Pd9CuSn2 (space group No. 123), Sn-site Al, on 1 of 4 sublattice sites
functional: optPBE-vdW
mean density of states in a window of roughly ±0.4 eV centred on EF: 0.840 states/eV per atom

In2MnTi2S6 (space group C2/m)
functional: HSE06 hybrid DFT
maximum local spin moment: 4.419 Bohr magnetons

SrAg2GeSi (space group No. 107)
functional: DFT (PBEsol)
E_f: -0.37 eV atom⁻¹

Ni6Au2Sn4BiSb (space group No. 1)
functional: PET-OMat-S (machine-learned potential)
transverse sound velocity vt of the polycrystalline aggregate: 1.889 km/s
Debye temperature from elastic constants: 240.9 K

V4InC2As(11-20) slab (space group No. 187), film 6.0 angstroms in thickness
functional: r2SCAN meta-GGA
electron work function: 4.14 eV

AlGeTe3 (space group No. 162)
functional: PET-OMAD-S (machine-learned potential)
remark: doubtful: it includes the strain energy of another functional's geometry
E_f: -0.22 eV atom⁻¹

InBr3 (space group No. 12), nanosheet, 1-layer-thick film
functional: BEEF-vdW
ionisation energy: 7.65 eV

Y3CoTe(110) slab (space group No. 11), film 10.4 angstroms in thickness
functional: DFT-LDA
mean density of states in a window of roughly ±0.2 eV centred on EF: 0.992 states/eV per atom

MgCd2ZnTe4 (space group No. 8)
functional: HSE06 hybrid DFT
cell volume per atom: 33.3 Å3/atom

Cs4RuO4(010) slab (space group No. 12), film 13.2 angstroms in thickness
functional: BEEF-vdW
net magnetization: 0.22 μB/atom

MoAs(11-20) slab (space group No. 187), film 6.6 angstroms in thickness
functional: DFT (PBEsol)
calculated energy band gap: 0.00 eV

Ti5ZnSb2(101) slab (space group No. 140), film 6.9 angstroms in thickness
functional: r2SCAN meta-GGA
avg. NN distance rNN: 2.698 angstrom
slab thickness between the outermost nuclei: 5.656 angstrom
separation of the closest pair of atoms: 2.535 angstrom

CaMg5Cu2 (space group Immm)
functional: OFR2
remark: doubtful: it includes the strain energy of another functional's geometry
E_f: -0.05 eV atom⁻¹

RuIrCuAl (space group No. 99), Cu-site Ag, on 1 of 8 sublattice sites
functional: PET-OMat-S (machine-learned potential)
substitution energy E_sub: 0.79 eV

6H-ZnS (space group No. 186)
functional: WC
calculated maximum gap around the Fermi energy: 1.904 eV
calculated HOMO-LUMO energy gap ΔEHL: 1.904 eV
experiment: band gap = 3.84 eV (6H)

GaSb, Ga-site W, on 1 of 16 sublattice sites
functional: DFT (PBEsol)
remark: doubtful: a missing or small moment may come from starting with too little spin, or none
substitution energy E_sub: 4.01 eV